formula  system  method  remark  result
reaction Ir(C2H4)2Cp(g) + 25/4 O2(g) → Ir(s) + 2 C2H4(g) + 5 CO2(g) + 5/2 H2O(g)  -  r²SCAN+rVV10//rev-vdW-DF2  this method missed its lab check, putting depositions too far uphill  electronic reaction energy -26.13 eV; reaction free energy with each gas at 1 bar (200 °C) -27.53 eV; reaction free energy with each gas at 1 bar (300 °C) -27.84 eV; reaction free energy with each gas at 1 bar (400 °C) -28.15 eV
gaseous CF3O  name: trifluoromethoxy radical  B2GP-PLYP-D3(BJ)//ωB97X-D3(BJ)  not checked against measurements  vertical ionization energy 13.89 eV; vertical electron affinity 3.54 eV; anion vertical detachment energy 5.55 eV
P segregated to the coincidence interface between Mo(110) and TiN(001)  solute at an Mo site, 1.5 Å from the interface plane, 0.84 nm² of interface per solute atom, matching 12:10 surface unit cells, rotated 26.2°, TiN at -1.9% and -4.1% strain  r²SCAN  not checked against measurements; an idealized interface, with no sites tried inside the TiN; the solute relaxes over 1 Å off that site  segregation energy from a substitutional site in bulk Mo (negative if bound) -1.44 eV
the aqueous cleavage of the Si-O bond of SiF3-OSiH3 (a cluster model of SiO2) by HF with H3PO4  3 further explicit waters, etchant at 1 mol/L, its parts already together, associative path  ωB97M-V/SMD//B3LYP-D4  this method missed its lab check  Gibbs energy barrier at 25 °C (largest rise from the reactants or any minimum reached first) 37.3 kJ/mol; log10 of the Eyring rate per bond in s⁻¹ (25 °C, 1 mol/L of preassociated etchant) 6.3